DFT results

HSE06 ΔSCF on r2SCAN+rVV10 geometries run on bare monoclinic-phase HfO2 (-111) substrate, surface Hf atom (bonded to 6 O, and to N of the adsorbate; 0.9 Å below the adsorbate-free surface's top heavy atom; one of 3 alike) beside the adsorbed product of the step Sn(NMe2)4 → Sn(NMe2)3* + NMe2*, θ = 0.76 nm⁻² (remark: its lab check passed, but had no case like this; the product may have lower forms; less sure for a transition metal in a compound) finished: Hf 4f7/2 relative binding energy (substrate line set to zero) = 0.06 eV